{"formula": "polar orthorhombic (Pca21) Hf0.25Zr0.75O2 with Al on 12.5% of the cation sites and compensating vacancies on 3.12% of the O sites", "case": "stress-free, one quasi-random Zr21Hf7Al4O62 cell, single domain, axis 1 the long one and 3 along the polarization as counted from fluorite", "xc": "DFT-PBEsol", "remark": "not checked against measurements; a more distorted form of the stress-free polar phase is lower", "elastic stiffness coefficient c11 (Voigt notation) [GPa]": 272, "elastic stiffness coefficient c22 (Voigt notation) [GPa]": 339, "elastic stiffness coefficient c33 (Voigt notation) [GPa]": 315, "elastic stiffness coefficient c23 (Voigt notation) [GPa]": 106, "elastic stiffness coefficient c13 (Voigt notation) [GPa]": 73, "elastic stiffness coefficient c12 (Voigt notation) [GPa]": 113}
{"formula": "Si-doped polar orthorhombic Hf0.25Zr0.75O2 (Pca2₁) with Si on 3.12% of cation sites", "case": "fully relaxed, one Zr24Hf7SiO64 special quasirandom structure (SQS), single-domain, x_1 along the long axis and x_3 along P, with P referenced to fluorite", "xc": "DFT (LDA)", "remark": "not checked against measurements", "elastic stiffness coefficient c11 (Voigt notation) [GPa]": 373, "elastic stiffness coefficient c22 (Voigt notation) [GPa]": 389, "elastic stiffness coefficient c33 (Voigt notation) [GPa]": 382, "elastic stiffness coefficient c23 (Voigt notation) [GPa]": 137, "elastic stiffness coefficient c13 (Voigt notation) [GPa]": 124, "elastic stiffness coefficient c12 (Voigt notation) [GPa]": 151}
{"formula": "polar orthorhombic HfO2 (space group 29) with cation-site Lu at 6.25% and compensating O vacancies on 1.56% of the O sublattice", "case": "(001) layer strained biaxially by +2%, random alloy modelled by a single Hf30Lu2O63 SQS, no domain walls, long axis as 1 and polarization direction as 3, fluorite taken as the nonpolar reference", "xc": "r²SCAN+rVV10", "remark": "not checked against measurements", "elastic stiffness coefficient c11 (Voigt notation) [GPa]": 273, "elastic stiffness coefficient c22 (Voigt notation) [GPa]": 373, "elastic stiffness coefficient c33 (Voigt notation) [GPa]": 361, "elastic stiffness coefficient c23 (Voigt notation) [GPa]": 111, "elastic stiffness coefficient c13 (Voigt notation) [GPa]": 78, "elastic stiffness coefficient c12 (Voigt notation) [GPa]": 86}
{"formula": "ZrO2:(Y,Mo) in the polar Pca2₁ phase, on 6.25% and 3.12% of cation sites respectively", "case": "fully relaxed, one Zr29Y2MoO64 special quasirandom structure (SQS), single-domain, x_1 along the long axis and x_3 along P, with P referenced to fluorite", "xc": "hybrid DFT (HSE06)", "remark": "not checked against measurements", "elastic stiffness coefficient c11 (Voigt notation) [GPa]": 279, "elastic stiffness coefficient c22 (Voigt notation) [GPa]": 365, "elastic stiffness coefficient c33 (Voigt notation) [GPa]": 372, "elastic stiffness coefficient c23 (Voigt notation) [GPa]": 115, "elastic stiffness coefficient c13 (Voigt notation) [GPa]": 76, "elastic stiffness coefficient c12 (Voigt notation) [GPa]": 98}